First-principles data

RuO4 adsorbed on a full inhibitor layer of trichloro(propyl)silane (bound by Si(nPr)Cl3 → SiC3H7Cl* + 2 Cl*; 1.3 per nm²), less one molecule per cell, on bare ruthenium(0001) (A = 1.57 nm² per cell) was studied in r²SCAN+rVV10, where its shortest distance from the molecule's O to the surface's Ru equals 1.90 Å, its shortest distance from the molecule's Ru to the surface's Ru equals 2.55 Å, its height of the precursor's Ru above the undisturbed layer's top heavy atom equals -1.1 Å and its net Bader charge of the adsorbed molecule equals -1.56 e.